Computed values

Within r²SCAN+rVV10, As₄Ni₃PdSr₂ (space group P4̄m2) is found to have a heat of formation of -0.75 eV per atom.

A neutral selenium monovacancy (site 2 of 2) in ordered HfS₁.₆Se₀.₄ (space group P3m1) (45-atom cell) was studied in rVV10 (remark: doubtful: the moment doesn't fit the electron count, so bands are partly filled on this k-mesh), where its calculated E_LUMO − E_HOMO equals 0.000 eV.

Neutral antisite silicon on the germanium sublattice in GeSi₅VW₂ (space group I4mm) (36-atom cell, from the pure elements) was studied in DFT (PBEsol), where its formation energy equals -0.53 eV.

A tantalum substitutional on niobium (site 1 of 3) in Al₂C₂MoNb₃ (space group P3m1) (1 in 12) was studied in N12, where its substitution energy equals 0.00 eV.